DFT results

Calculations on Ba₄Mn₃AmO₁₂ (R-3m, rhombohedral) with r2SCAN+U yield an electrons per atom (filled shells, Ba 5p) of 5.9, a band centre from the valence band top (filled shells, Ba 5p) of -11.39 eV, an electrons per atom (filled shells, Mn 3d) of 4.8, a band centre from the valence band top (filled shells, Mn 3d) of -4.22 eV, an electrons per atom (filled shells, Am 6d) of 1.6 and a band centre from the valence band top (filled shells, Am 6d) of -3.58 eV.

Calculations on Nd₂Ta₂O₇Cl₂ (C2/m, monoclinic) with r2SCAN yield an electrons per atom (filled shells, Nd 5d) of 1.2, a band centre from the valence band top (filled shells, Nd 5d) of -2.35 eV, an electrons per atom (filled shells, Ta 5d) of 2.3, a band centre from the valence band top (filled shells, Ta 5d) of -3.64 eV, an electrons per atom (filled shells, O 2p) of 4.9 and a band centre from the valence band top (filled shells, O 2p) of -2.15 eV.